First-principles data

Compound & Space group & Method & Volume per atom [Å^3/atom] \\
\hline
Hf2ZrMn9 intermetallic & R-3m & DFT (r2SCAN) & 15.6 \\
scandium cobalt ruthenium silicide ScCoRuSi2 & I-4m2 & DFT (r2SCAN) & 14.6 \\
Y4AsSe3 & Cmmm & DFT (r2SCAN) & 24.2 \\
Pd6CuZn2 intermetallic & P4_2/mnm & DFT (r2SCAN) & 14.1 \\